{"formula": "GdTiTaO6", "sg": "P212121", "xc": "HSE06", "calculated band-gap energy [eV]": 4.90}
{"formula": "monoclinic NaLiAl3SbTe4", "sg": "Pm, No. 6", "xc": "HSE06", "calculated band-gap energy [eV]": 1.95}